DFT results

compound	space group	functional	remark	heat of formation [eV per atom]	measured
Mg2Cd3SeTe4	R3m, No. 160	BLYP	doubtful: it includes the strain energy of another functional's geometry	-0.77	-
K3H3Br2ClI3	P1, No. 1	r2SCAN	-	-1.10	-
MgCdHg2SeTe3	Cm, No. 8	MACE-MPA-0+D3(BJ) (machine-learned potential)	-	-0.36	-
IrC2	Immm, No. 71	HSE06	-	1.05	-
Mg2SiSn	I4/mmm, No. 139	r²SCAN+D3(BJ)	-	0.05	-
LaCu2Pt3	Cmmm, No. 65	HSE06	-	-0.74	-
Sr2Mg2Zn3AgSi4	Cm, No. 8	r2SCAN	doubtful: it includes the strain energy of another functional's geometry	-0.27	-
gamma-dimagnesium silicate	-	OFR2	-	-2.82	formation enthalpy = -2133 kJ/mol (γ, 298 K)
Ni9CuAg2	C2/m, No. 12	MACE-MPA-0 (machine-learned potential)	-	0.15	-
ZrSnSe3Te	P3m1	mBEEF	doubtful: it includes the strain energy of another functional's geometry	-0.79	-
Ga7P3N3Sb	R3m, No. 160	PBEsol	-	-0.12	-
K2LiIrCl6	I4/m, No. 87	PBEsol	-	-1.40	-
CdAl2SnO6	P-3m1, No. 164	r²SCAN+rVV10	doubtful: it includes the strain energy of another functional's geometry	-2.34	-
Y6N3S2O	C2/m, No. 12	PBEsol	-	-2.11	-
NaCdP	P4/nmm	LDA	-	-0.31	-
CaPbWO6	P312, No. 149	r²SCAN+rVV10	-	-2.13	-
Hf2N2S	P63/mmc	r2SCAN	-	-2.00	-
Ga2InNSb2	Imm2, No. 44	optB86b-vdW	-	-0.05	-
ZnIn2S2TeSe	P1, No. 1	optB86b-vdW	doubtful: it includes the strain energy of another functional's geometry	-0.57	-
Ag2InGaS4	I-4, No. 82	HSE06	-	-0.60	-
InGaAlSb3	Cm, No. 8	PBEsol	-	-0.09	-
HfNb2TaC4	P2/m, No. 10	r2SCAN	-	-0.83	-
Al4AsSb3	R3m, No. 160	LDA	doubtful: it includes the strain energy of another functional's geometry	-0.19	-
ZrTiV10	C2/m	HSE06	-	0.11	-
In4GaSb3As2	R3m	HSE06	-	-0.26	-
MgYAlSn2	P3m1	r2SCAN	-	-0.40	-
LaNbO4	Cmc21	SevenNet-0 (machine-learned potential)	-	-3.10	-
La3Fe6Si2Ge	C2/m, No. 12	optB88-vdW	doubtful: it includes the strain energy of another functional's geometry	-0.33	-
NbIrZn	Cmcm, No. 63	r2SCAN	-	-0.48	-
Ca3Zn2P4	C2/m, No. 12	MS-PBEl	doubtful: it includes the strain energy of another functional's geometry	-0.85	-
Ag2SiTeO6	R3, No. 146	HSE06	doubtful: it includes the strain energy of another functional's geometry	-1.21	-
Sn5Si7	Cm	SG4	-	0.21	-